Computed values

formula  case  method  remark  C_Q (e²qQ/h) of ⁷¹Ga [MHz]  asymmetry η_Q of the quadrupole coupling tensor
a-InGaZnO4 (low density, 5.53 g/cc)  Ga atom (neighbours O at 1.80, 1.82 and 1.95 Å; H at 1.59 Å; nearest metal Zn at 3.00 Å; 1.59 Å from the defect) at an O vacancy holding one H (charge -1; as H on metal; the missing O was bonded to 1 Ga and 2 Zn; nearest metals Ga at 1.8 Å, Zn at 2.1 Å, Zn at 2.6 Å, In at 2.9 Å and Ga at 3.1 Å)  HSE06 on r2SCAN geometries  such values missed their lab check; a learned potential made the glass; the structure isn't a minimum in HSE06; it may ionize in a larger cell; metals trap two of the electrons, and in HSE06 such forms are almost never as stable as charge +1; includes a lasting rearrangement of the glass  18.0  0.26